| formula | case | theory | remark | pKa at 25 °C |
|---|---|---|---|---|
| the aqueous equilibrium [Ir(OH)4(H2O)2]⁻ ⇌ [Ir(OH)5(H2O)]²⁻ + H⁺ | - | r²SCAN-D4/SMD//B3LYP-D4 with no outer waters and a literature proton hydration energy | the same calculation in ωB97M-V/SMD missed its lab check; the method's mean absolute error on like measurements is 4.0 log units | 14.8 |
| the aqueous equilibrium N2H5⁺ ⇌ N2H4 + H⁺ | ligand, in any protonation state: hydrazine | r²SCAN-D4/SMD//B3LYP-D4 with no outer waters and a literature proton hydration energy | the same calculation in ωB97M-V/SMD missed its lab check; the method's mean absolute error on like measurements is 3.4 log units | 7.9 |